Computed values

* C14H10ClP [P21]: r2SCAN+rVV10 effective mass of electrons 2.90 mₑ
* monoclinic AcLa$_{2}$Cs$_{3}$S$_{6}$ [C2/m]: r2SCAN+rVV10 effective mass of electrons 0.57 mₑ
* monoclinic Mn$_{4}$MgO$_{8}$ [Pc]: r2SCAN+U effective mass of electrons 1.20 mₑ
* Ba1 Co1 Dy2 O5 [Pnma]: r2SCAN+U effective mass of electrons 5.10 mₑ
* UO2Cl2·H2O [P21/m]: r2SCAN+rVV10 effective mass of electrons 7.20 mₑ
* monoclinic RhNaP$_{2}$O$_{7}$ [P2$_{1}$]: DFT (r2SCAN) effective mass of electrons 1.30 mₑ
* PbSeO3 [P21/c]: DFT (r2SCAN) effective mass of electrons 1.70 mₑ
* C13H14OS [P-1]: r2SCAN+rVV10 effective mass of electrons 2.70 mₑ
* monoclinic NiCdCl$_{4}$ [C2/m]: r2SCAN+U+rVV10 effective mass of electrons 6.80 mₑ
* Ba2AuScO6 [R-3m]: DFT (r2SCAN) effective mass of electrons 31.00 mₑ
* monoclinic strontium tetrafluoroborate [C2/m]: DFT (r2SCAN) effective mass of electrons 0.76 mₑ
* monoclinic InTlNa$_{2}$S$_{4}$ [P2/m]: DFT (r2SCAN) effective mass of electrons 0.40 mₑ